Calculated properties

1. HfPtS2Se2 (space group P-3m1, trigonal), I at the Se position (I_Se), 1 out of 8: rev-vdW-DF2 substitutional energy 0.60 eV
2. dititanium carbide (space group I4_1/amd, tetragonal), Gd at the Ti position (Gd_Ti), 1 out of 16: GGA-PBEsol substitutional energy 1.77 eV